DFT-HSE06 gives Mn on the Ni site in calcium nickel tungsten oxide Ca2NiWO6 (space group P21/c) (1 in every 4 substituted) a theoretical max. energy gap near E_F of 2.482 eV, a theoretical energy gap between occupied and unoccupied states of 2.482 eV, a net spin magnetization integrated over the cell of 11 μ_B and a highest spin moment of any atom of 4.351 μ_B.

HSEsol predicts that the (0 1 0) surface of titanium niobium nitride Ti2Nb3N5 (space group C2/m) (thickness t = 6.5 Å) (remark: doubtful: it includes the strain energy of another functional's geometry) has a specific surface energy of 1.68 J/m².

DFT-r2SCAN gives intermetallic Co2PdNi4 (space group R3m) a density of states within about 0.2 eV of the Fermi energy of 1.072 states/eV per atom, a near-E_F spin polarization of -72.86 % and a highest spin moment of any atom of 1.936 μ_B.

MS2 gives the niobium aluminum gallium carbide Nb6AlGaC2 (space group Amm2) (remark: doubtful: it includes the strain energy of another functional's geometry) an E_form of -0.53 eV per atom.

DFT-r2SCAN predicts that a neutral Ga interstitial in yttrium rhodium gallium silicide YRh2GaSi (space group P4/nmm) (supercell of 30 atoms) has a maximum host-atom displacement of 0.984 Å.

HSE12s gives the (100) surface of GdScGe (space group I4/mmm) (4.2 Å film) a highest spin moment of any atom of 7.319 μ_B.

optB88-vdW gives intermetallic Nb2VIr5 (space group Amm2) a theoretical band-gap energy of 0.00 eV.

r2SCAN+rVV10 gives neutral interstitial Li in ScSr2SbO6 (space group C2/m) (30-atom cell, chemical potentials of the pure elements) an energy of formation of 2.61 eV.

r2SCAN+SOC gives a neutral vacant Ge site in barium aluminum germanide Ba2Al7Ge (space group P-4m2) (supercell of 40 atoms) a density of states within about 0.4 eV of the Fermi energy of 0.277 states/eV per atom.

DFT-HSE06 gives the (1 1 0) surface of intermetallic TiW3 (space group Fm-3m) (thickness t = 8.9 Å) a theoretical band-gap energy of 0.00 eV.

DFT-HSE06 gives the (1 0 0) surface of intermetallic MoAl4 (space group I4/m) (thickness t = 16.4 Å) a density of states within about 0.2 eV of the Fermi energy of 0.341 states/eV per atom.

SCAN predicts that KNa2YBr5Cl (space group P1) (remark: doubtful: it includes the strain energy of another functional's geometry) has an E_form of -2.13 eV per atom.